r²SCAN run on IrEu4 (I4_1/amd, #141) finished: magnetic polarization J = 1.97 T, DOS spin polarization at EF = 46 %